Computed values

| formula | symmetry | system | theory | remark | result |
|---|---|---|---|---|---|
| Pb3MgS4 | P4/mmm | - | r²SCAN | - | formation energy -0.85 eV/atom |
| Na2NiCl5 | I4mm | - | HSE | doubtful: it relaxed to a cell whose proportions differ from the given one's by over 8% | calculated band gap 1.59 eV |
| cadmium mercury zinc telluride CdHgZn4Te6 | #156 | - | Stillinger-Weber (force field) | - | bulk modulus 49 GPa |
| AgAlS2 (silver thioaluminate) | #33 | uniaxially strained by -1.5% along [001] | r2SCAN+SOC | - | energy relative to the unstrained cell 1.237 meV/atom; uniaxial stress, positive in tension -1.220 GPa |
| lanthanum nitride LaN2 | #225 | - | LDA | - | density of states within about 0.2 eV of the Fermi level 1.344 states/eV per atom; mean Fermi velocity 3.105 10⁵ m/s |
| PtNi2CuGa4 intermetallic | #99 | - | HSE | - | formation energy -0.39 eV/atom |
| ordered GaP0.5As0.25Sb0.25 | #156 | (0001) biaxial strain, ε = +1.5% | r2SCANh | - | calculated band gap 0.30 eV |
| barium cobalt fluoride BaCoF6 | #166 | - | r²SCAN | - | lattice constant a 7.384 Å; lattice constant c 7.115 Å; density 4.601 g/cm³; mean distance to the nearest neighbour 1.966 Å |
| CaCu2Sn2 | Cmcm | - | HSE | - | calculated band gap 0.00 eV |
| AgInSn intermetallic | #216 | at the lattice parameters of CuInSn | LAK | - | calculated band gap 0.00 eV |
| Sc3Pt4Zn2 | C2/m | - | r²SCAN | - | mean distance from the Pt site to its first shell of neighbours 2.937 Å |
| As3 Pb1 Pd4 Sr2 | #115 | (110) biaxial strain, ε = -0.75% | MS-B86bl | - | volume 21.0 Å³/atom |
| palladium nickel germanide Pd5NiGe4 | #6 | uniaxially strained by +1.5% along [100] | LDA | - | calculated band gap 0.00 eV |
| CrGeO3 | Pmma | spins ferromagnetic | r2SCAN+rVV10 | - | volume 12.3 Å³/atom |
| calcium gallium antimonide CaGa2Sb | #123 | - | HSE | - | volume 23.3 Å³/atom |
| ScNiCuAl intermetallic | #164 | - | r²SCAN | - | volume 14.8 Å³/atom |
| Bi1 O6 Sb1 Sr2 | #148 | - | GGA-PBEsol | - | volume 14.8 Å³/atom |
| InMo intermetallic | #129 | - | TM | doubtful | mean Fermi velocity 4.867 10⁵ m/s |
| VPtAl | P63/mmc | on the lattice of MnPtAl | LAK | - | density of states within about 0.2 eV of the Fermi level 0.753 states/eV per atom; spin polarisation near the Fermi level 49.62 %; largest spin moment on one atom 2.025 μB |
| cesium hafnium chloride CsHfCl3 | #194 | - | HSE | doubtful: it includes the strain energy of another functional's geometry | formation energy -1.63 eV/atom |
| Ag12NiIn3 intermetallic | #123 | uniaxially strained by +2.4% along [001] | SOGGA11 | - | density of states within about 0.4 eV of the Fermi level 0.379 states/eV per atom |
| RePd2Co intermetallic | #139 | - | r²SCAN | - | lowest optical phonon at the zone centre (negative if imaginary) -50.11 cm⁻¹ |
| NiPt intermetallic | #10 | - | GGA-PBEsol | - | volume 12.9 Å³/atom |
| cadmium beryllium sulfide Cd4BeS5 | #119 | - | r²SCAN | without LO-TO splitting | highest zone-center phonon frequency 505 cm-1 |
| barium strontium cadmium telluride Ba2SrCdTe4 | #10 | - | r²SCAN | - | bulk modulus 35 GPa |
| Fe3Pt2Ni intermetallic | #156 | - | OFR2 | - | net magnetic moment 1.62 μB/atom |
| niobium vanadium silicide Nb2VSi2 | #127 | - | PBEsol+DMFT | - | largest lasting moment of a d shell in the paramagnet 0.455 μB; largest instantaneous moment of a d shell 1.917 μB; mass enhancement of the quasiparticles 1.300 |
| Co2NiAl4 intermetallic | #166 | - | HSE | - | lowest optical phonon at the zone centre (negative if imaginary) 161.7 cm⁻¹ |
| Gd9ZnGa2 intermetallic | #65 | - | r²SCAN | without LO-TO splitting | highest zone-center phonon frequency 148 cm-1 |
| BaNiF6 (barium hexafluoronickelate(IV)) | #166 | +4.5% biaxial strain in (0001), no Poisson relaxation | r²SCAN | doubtful | hole mass (harmonic mean over directions) 5.705 m_e |
| CuBaOH | P4/nmm | - | r²SCAN | - | density of states within about 0.2 eV of the Fermi level 0.072 states/eV per atom |
| YRu intermetallic | #221 | uniaxially strained by -2.25% along [111] | HSE | - | calculated band gap 0.00 eV |